cubic PdSbF6 (Fm-3m, #225) by DFT (r2SCAN) -> theoretical energy gap 0.0 eV
orthorhombic Hf3Cu2Ge3 (Cmcm, #63) by DFT (r2SCAN) -> germanium 4p occupation number per atom 3.2, normalized first moment of the occupied Ge 4p projected density of states about E_F -3.80 eV
orthorhombic Ag2AlF5 (Cmcm, #63) by DFT (r2SCAN) -> closest Al–F contact distance 1.78 Å, closest Ag–F contact distance 2.34 Å
monoclinic C7H4AgNO2S2 (P21/c, #14) by r²SCAN+rVV10 shifted to the HSE06 gap -> n (λ = 589 nm, E at 33° to c) 1.81, index of refraction along b at a wavelength of 589 nm 2.27, index of refraction at 43° to the a-axis for a wavelength of 589 nm 2.33
rhombohedral Na4InIr3S8 (R-3m, #166) by DFT (r2SCAN) -> indium electric field gradient (V_zz) 6.34 ×10²¹ V/m², EFG asymmetry parameter η at the In site 0.00, unsigned quadrupole coupling constant (QCC) of In 118 MHz, highest-frequency In NQR line 19.7 MHz
orthorhombic SrIr2In8 (Pbam, #55) by DFT (r2SCAN) -> N(E_F) including spin-orbit coupling 0.19 per eV per atom
trigonal Tl2FePd3S6 (P-3m1, #164) by DFT (r2SCAN) -> separation of the two highest valence bands in the VBM spin channel 0.01 eV
orthorhombic Sr2AlGe3 (Fmmm, #69) by DFT (r2SCAN) -> wavelength of the dip in R(λ) 580 nm, reflectance R(λ_dip) 40 %